Calculated properties

r2SCAN meta-GGA run on NbVO5 (Pnma), Hf substituting for Nb, 1 in 4 (remark: doubtful) finished: energy of substitution = 0.2 eV